Computed values

Within HSE, a defect pair of substitutional carbon on the oxygen site and substitutional tantalum on the hafnium site in baddeleyite-type HfO₂ (remark: C_O–Ta_Hf(+7) may not be converged) is found to have a total magnetic moment in charge state +7 of 0 Bohr magnetons.
Within HSE, C on O's site next to Hf on Si's site in alpha-quartz SiO2 [P3221] (remark: C_O–Hf_Si(-2) has rearranged away from the named sites) is found to have a total magnetic moment in charge state -2 of 0 Bohr magnetons.
A defect pair of substitutional calcium on the aluminum site and a hydrogen interstitial in sapphire (Al₂O₃) was studied in HSE, where its total magnetic moment in charge state 0 equals 0 Bohr magnetons.
A defect pair of substitutional fluorine on the oxygen site and substitutional yttrium on the zirconium site in monoclinic ZrO₂ was studied in HSE, where its total magnetic moment in charge state +1 equals 1 Bohr magnetons, its total magnetic moment in charge state 0 equals 0 Bohr magnetons and its total magnetic moment in charge state -1 equals 1 Bohr magnetons.